ordered Cd0.5Mg0.5O (No. 156), neutral Cd vacancy defect, supercell size: 36 atoms
functional: DFT-PBE
net spin moment of the cell: 2 μB
largest spin moment on one atom: 0.320 μB